ZrOSe [P4/nmm]; GGA-PBEsol; bulk modulus K 160 GPa
Ga₂GeTe [I4̄2d]; GGA-PBEsol; bulk modulus K 52 GPa
PdSe2 [Pa-3], at 8 GPa; GGA-PBEsol; bulk modulus K 137 GPa
Ca₂HgNSb [P4/mmm]; GGA-PBEsol; bulk modulus K 67 GPa